{"formula": "hydroxylated bixbyite Y2O3(111), with 3.1 bridging OH per nm²", "case": "S atom (in CH3O3S; bonded to 3 O and C) of the adsorbed product of the step OH* + MeSO3H → O3SMe* + H2O, coverage 0.52 per nm²", "xc": "HSE06 ΔSCF on r²SCAN+rVV10 geometries", "remark": "its lab check passed, but had no case like this; the product may have lower forms", "EB(S 2p3/2) (adsorbate-free surface E_vac = 0, calibrated to one experimental line) [eV]": 173.41}
{"formula": "zinc-blende ZnS(110) with a monolayer of H2S (one per top-layer Zn) that is one-third dissociated to SH and H", "case": "surface S atom (bonded to Zn, and to Si of the adsorbate; accepting 2 H bonds from S; 0.2 Å below the adsorbate-free surface's top heavy atom) beside the adsorbed product of the step S-H* + Si2Cl6 → S-Si(SiCl3)Cl2* + HCl (SiCl3 = trichlorosilyl), adsorbed at an areal density of 0.82/nm²", "xc": "r²SCAN ΔSCF on r²SCAN+rVV10 geometries", "remark": "its lab check passed, but had no case like this; the surface is metastable, as it has a lower form; the product may have lower forms", "EB(S 2p3/2) (adsorbate-free surface E_vac = 0, calibrated to one experimental line) [eV]": 166.53, "S 2p3/2 chemical shift referenced to the substrate's own S 2p3/2 line [eV]": 0.16, "initial-state contribution to the S 2p3/2 core-level shift relative to the substrate peak [eV]": -0.24, "final-state contribution to the S 2p3/2 core-level shift relative to the substrate peak [eV]": 0.40}
{"formula": "Ge(100)-2×1 surface saturated with H–Ge–Ge–SH dimers, all oriented the same way within a row", "case": "surface S atom (bonded to Ge, and to Ti of the adsorbate; 0.2 Å below the adsorbate-free surface's top heavy atom) beside the adsorbed product of the step S-H* + TiCl4 → S-TiCl3* + HCl, adsorbed at an areal density of 0.78/nm²", "xc": "HSE06 ΔSCF on r²SCAN+rVV10 geometries", "remark": "its lab check passed, but had no case like this; the product may have lower forms", "EB(S 2p3/2) (adsorbate-free surface E_vac = 0, calibrated to one experimental line) [eV]": 166.85}
{"formula": "clean Mo(110)", "case": "S atom (bonded to 4 Mo of the surface) of reacted SF4 (split into S (on Mo) and 4 × F (on Mo)), adsorbed at an areal density of 0.89/nm²", "xc": "RPBE ΔSCF on r²SCAN+rVV10 geometries", "remark": "its lab check passed, but had no case like this; other products may be lower", "S 2p3/2 core-level binding energy relative to EF (calibrated against one experimental peak) [eV]": 161.68}